First-principles data

K2MoO4 (space group Pna21)
functional: DFT-r2SCAN
total magnetic moment per atom: 0.00 μB/atom